Calculated properties

Compound & Symmetry & Functional & Remark & Result \\
\hline
Tl11AgSr12Br24Cl12 & Cm & r2SCAN+rVV10 & - & mean atomic volume 32.8 Å^3/atom \\
NaBi7Cu7TcO8Se8 & Pm & r²SCAN & - & theoretical E_gap 0.00 eV \\
delafossite CoPdO2 & R-3m & r²SCAN & - & elastic shear modulus 97 GPa; tensile modulus 255 GPa \\
Rb2Ag2Cu2TiWS8 & Pma2 & r²SCAN & the magnetic order is undecided & maximum magnetic moment on an individual atom 0.16 Bohr magnetons; spontaneous magnetization 0.01 T; abs((N_↑ − N_↓)/(N_↑ + N_↓)) at E_F 26 %; energy change from FM to the most stable non-FM ordering 0.0 meV per magnetic atom \\
RbHf3N4 & P63mc & GGA-PBEsol & - & ρ 10.45 g/cc; energy relative to competing phases 92 meV per atom; DOS at E_F 0.37 per eV per atom \\
Cu2NiFeS4 & P-42m & r²SCAN & - & mean atomic volume 17.4 Å^3/atom \\
MoPd25Sn6 & Pm-3m & r²SCAN & - & compression modulus 174 GPa \\
CoIr & P-3m1 & r²SCAN & - & magnetic moment per atom 0.00 Bohr magnetons per atom \\